AuSb2 (space group Pa-3), wavelength: 633, thickness: 10 by r2SCAN → minimum plasma energy over polarizations 4.87 eV, ratio of the second-largest to the largest principal plasma energy 1, spectral reflectance at 633 nm 63 %, quasi-static Q_LSPR (−ε_1/ε_2) at 633 nm 0.11, L* colour parameter 83, a* (+ red, − green) 1
Zr3Li2N4 (space group P-3m1) by r2SCAN → minimum plasma energy over polarizations 0.62 eV, ratio of the second-largest to the largest principal plasma energy 1, α_sol (flat surface) 62 %, visible light transmittance of a film 10 nm thick 44 %, quasi-static Q_LSPR (−ε_1/ε_2) at 633 nm 0.00, spectral reflectance at 633 nm 30 %
Ta3TiSr4O12 (space group Cmmm) by r2SCAN → minimum plasma energy over polarizations 4.12 eV, ratio of the second-largest to the largest principal plasma energy 0.99, α_sol (flat surface) 42 %, visible light transmittance of a film 10 nm thick 95 %, quasi-static Q_LSPR (−ε_1/ε_2) at 633 nm 2.18, spectral reflectance at 633 nm 65 %
Ba2K5Te3 (space group R3m) by r²SCAN+rVV10 → minimum plasma energy over polarizations 0.10 eV, ratio of the second-largest to the largest principal plasma energy 1, α_sol (flat surface) 69 %, visible light transmittance of a film 10 nm thick 91 %, quasi-static Q_LSPR (−ε_1/ε_2) at 633 nm 0.00, spectral reflectance at 633 nm 4 %